Computed values

Within r2SCAN, Ca-site Hf (site 2 of 2) in two-layer pseudowollastonite (CaSiO3) (1 out of 6) (remark: doubtful: two programs disagree under PBEsol) is found to have a highest spin magnetic moment among all atomic sites of 0.625 μB.
MnAlGe(100) (Pnma) (9.3-Å-thick slab) was studied in PBEsol, where its highest spin magnetic moment among all atomic sites equals 3.036 μB.
Within r2SCAN, Hf4CoAg(101) (P4/mmm) (9.1-Å-thick slab) (remark: doubtful) is found to have a highest spin magnetic moment among all atomic sites of 1.395 μB.
Within HISS, the (100) surface of Tl2MnSiSe4 (I-42m) (7.9 Å film) (remark: not the ground state) is found to have a highest spin magnetic moment among all atomic sites of 4.602 μB.
Ca4CuAg3Co2O4S4 (C222) was studied in BEEF-vdW (remark: doubtful), where its highest spin magnetic moment among all atomic sites equals 1.575 μB.
Within TASK, NdH2O2Cl (P2_1/m) is found to have a highest spin magnetic moment among all atomic sites of 2.875 μB.
Within PBEsol, Nb-site Ir in monoclinic AlNbO4 (16.7% Ir-doped) (remark: doubtful: differences from other cells or methods may come from unequal k-meshes, smearings or other settings) is found to have a highest spin magnetic moment among all atomic sites of 0.767 μB.
Within GAM, a sheet of V2Pt3S3Se7 is found to have a highest spin magnetic moment among all atomic sites of 1.449 μB.
A sheet of CrSCl (P3m1) (3 layers) was studied in HISS, where its highest spin magnetic moment among all atomic sites equals 3.049 μB.
A (100)-oriented slab of Sr2RhCuO6 (~10 Å thick, outermost O replaced by C) was studied in r2SCAN, where its highest spin magnetic moment among all atomic sites equals 1.008 μB.
Within r2SCAN, CsCuF3(101) (P4/mbm) (11.7-Å-thick slab) (remark: doubtful) is found to have a highest spin magnetic moment among all atomic sites of 0.770 μB.
Within HISS, AgFeO2(001) (C2/c) (7.4-Å-thick slab) (remark: doubtful: the run may have ended in a false, metastable or unconverged electronic or spin state) is found to have a highest spin magnetic moment among all atomic sites of 2.599 μB.
Within HISS, BiMnSe3(010) (P2_1/m) (7.3-Å-thick slab) is found to have a highest spin magnetic moment among all atomic sites of 4.144 μB.
LaRuSbO6(11-20) (P312) (5.3-Å-thick slab) was studied in r2SCAN, where its highest spin magnetic moment among all atomic sites equals 0.869 μB.
Fr2RuF6 (P-3m1) was studied in HSE06, where its highest spin magnetic moment among all atomic sites equals 1.668 μB.
Within MGGAC, a sheet of VSn2S5Se (Cm) (1 layer) is found to have a highest spin magnetic moment among all atomic sites of 1.248 μB.